r²SCAN gives trigonal Y2Au2SnGe (P3m1) (2 + 2 superlattice) a theoretical density of 9.503 g cm⁻³, an average nearest-neighbor distance ⟨dNN⟩ of 2.813 Å, a unit-cell edge length a of 4.561 Å, a lattice constant c of 14.80 Å, an average distance from Ge to its 10 nearest neighbors of 3.022 Å and an average distance from Sn to its 10 nearest neighbors of 3.084 Å.
GGA-PBEsol gives tetragonal HfTiC2 (P4/mmm) a theoretical density of 9.314 g cm⁻³, an average nearest-neighbor distance ⟨dNN⟩ of 2.230 Å, a unit-cell edge length a of 3.164 Å, a lattice constant c of 4.460 Å and an average distance from C to its 2 nearest neighbors of 2.230 Å.